r²SCAN+rVV10 run on InTiSBr5 (P21) finished: enthalpy of formation = -1.14 eV atom⁻¹
PET-MAD, on a structure that it relaxed and DFT didn't run on Pt6Tl2P (I4/mmm), (001) surface finished: C adsorption energy from a machine-learned potential (structure relaxed with the same potential) = 3.48 eV, ΔE_ads of CH3 (ML potential for both geometry optimisation and energy) = 0.72 eV, adsorption energy difference E_ads(C) − E_ads(CH3) from MLIP relaxations = 2.76 eV